First-principles data

At the a mean-field microkinetic model on RPBE//rev-vdW-DF2 (worse than guessing on published processes) level, thermal ALD of IrSi on Si-terminated IrSi(011) (b < a < c setting) using CpIr(CO)2 followed by SiH3Cl (doses: 10 Pa for 2 s then 100 Pa for 10 s, with 5 s purges) (remark: this model missed its lab check; growth from the precursor alone may be false; the precursor already loosens a ligand as it lands; the model has no sink for the precursor's carbon, so any that stays limits growth; some by-products' volatility is assumed; no growth of IrSi, with solid C favoured; that may be false, as this functional puts deposition too far uphill) shows a net Ir gain per ALD cycle at a substrate temperature of 300 °C of 0.00 atoms/nm² and a net Si gain per ALD cycle at a substrate temperature of 300 °C of 0.00 atoms/nm².

At the a mean-field microkinetic model on RPBE//rev-vdW-DF2 (worse than guessing on published processes) level, the (MeCp)Ir(CHD)–purge–H2O–purge sequence for thermal ALD of Ir on Ir(211) (doses: 10 Pa for 2 s then 100 Pa for 10 s, with 5 s purges, chd: 1,3-cyclohexadiene) (remark: this model missed its lab check; every site acts as a step edge in the model; the precursor already loosens a ligand as it lands; the model has no sink for the precursor's carbon, so any that stays limits growth; self-limited growth) shows a net Ir gain per ALD cycle at a substrate temperature of 300 °C of 3.5 atoms/nm² and a net Ir gain per ALD cycle at a substrate temperature of 400 °C of 2.4 atoms/nm².